| Formula | Symmetry | Functional | Isotropic average of the electron mobility at T = 300 K [cm²/(V s)] | Basal-plane component of the electron mobility tensor at 300 K [cm²/(V s)] | μn (∥ c, T = 300 K) [cm²/(V s)] | μh (300 K, directional average) [cm²/(V s)] | μh in the basal plane at 300 K [cm²/(V s)] | Mobility of holes in the c direction at 300 K [cm²/(V s)] |
|---|---|---|---|---|---|---|---|---|
| CdRbAs | P4/nmm | PBEsol on HSE06 bands + SOC | 651.0 | 751.7 | 449.4 | 50.82 | 71.33 | 9.809 |